First-principles data

Q: What does r²SCAN+U give for CuCrF6 [R-3]?
A: The E(lowest non-FM order) − E(FM) is -136 meV per magnetic atom.